Simulation summary

Ti₂TaC₂N(101̄0) [P3̄m1, #164] (d_slab = 10.6 Å) was studied in N12, where its work function equals 3.7 eV.
TaNb₆Co₆(101̄1) [R3̄m, #166] (d_slab = 12.6 Å) was studied in DFT (PBEsol), where its work function equals 4.2 eV.
TiPdAl(101̄0) [P6₃/mmc, #194] (d_slab = 15.4 Å) was studied in DFT (PBEsol), where its work function equals 4.9 eV.
Within DFT (PBEsol), the (100) surface of Fe2NiGa [I4/mmm] (6.9 Å film) is found to have a work function of 4.6 eV.
Within r2SCAN meta-GGA, a (100)-cut slab of Pd₂Au₆Al (approximately 14 Å thick, indexed in the ordered unit cell, with Ag on the outermost Au sites) is found to have a work function of 4.5 eV.
SrCuMnSe₃(010) [P2₁/m, #11] (d_slab = 7.8 Å) was studied in BEEF-vdW, where its work function equals 4.3 eV.
Nb₅Al₃(101) [I4/mcm, #140] (d_slab = 9.1 Å) was studied in DFT (PBEsol), where its work function equals 4.2 eV.
TaRuCo₂(100) [I4/mmm, #139] (d_slab = 9.2 Å) was studied in HISS, where its work function equals 4.4 eV.